Formula & Space group & Functional & Real part of the relative permittivity at 633 nm & Absorptive part ε_2 of the complex permittivity for 633 nm light \\
\hline
CaPt₃Ga₂ & P6/mmm & DFT-r2SCAN & -8.3 & 12 \\
Mg₈Rh₂Bi₃ & Cmmm & DFT-r2SCAN & -2.4 & 21 \\
Hf₂Fe₃Co & R-3m & DFT-r2SCAN & 0.75 & 31 \\
SrC & C2/m & r2SCAN+rVV10 & -1.2 & 3.5 \\
Mn2CrAl & P4/mmm & DFT-r2SCAN & 3.4 & 16 \\
Ni₂PdSi & Cmcm & DFT-r2SCAN & -5.1 & 19 \\
CuAu₄Al & Cmmm & DFT-r2SCAN & -16 & 6.4 \\
BaSrAu & I4mm & r2SCAN+rVV10 & -8.3 & 9.8 \\